Calculated properties

## Cu [Fm-3m], Mo-F pair (Mo on Cu's site and F on Cu's site), 108-site supercell, 2.10 Å apart, on lattice sites 2.53 Å apart, sharing 4 host neighbours
RPBE on rescaled r²SCAN geometries results
remark: the same calculation in r2SCAN missed its lab check on indium's pairs in Cu and Ag
binding energy of the complex (positive if association is favoured): 0.197 eV